DFT results

Formula & Space group & System & Functional & Remark & Result \\
\hline
HCrO2 & Cc & neutral H interstitial (H_i), 32-atom simulation cell, with respect to the elemental phases & r²SCAN & - & formation energy 2.31 eV \\
orthorhombic perovskite ZnGeO3 & - & substitutional In impurity at the Zn site (In_Zn), substituted fraction x = 1/8 & r²SCAN+D3(BJ)-ATM+SOC & doubtful & substitution energy 1.47 eV \\